DFT results

MoN [P63/mmc], (11-20) surface, 4.2 Å film
functional: DFT-LDA
γ$_{surf}$: 2.90 J/m2

PtNiCu$_{2}$ [Pmm2]
functional: DFT (PBEsol)
formation enthalpy: -0.05 eV atom⁻¹

ordered GaSe$_{0.5}$S$_{0.5}$ [C2/m], two-dimensional structure, 1 ML
functional: PBE+D3(BJ)
computed minimum direct band gap: 2.330 eV

ordered ZnS$_{0.5}$Se$_{0.5}$ [P3m1]
functional: DFT (PBEsol)
unit-cell edge length a: 3.879 Å
lattice parameter c: 19.06 Å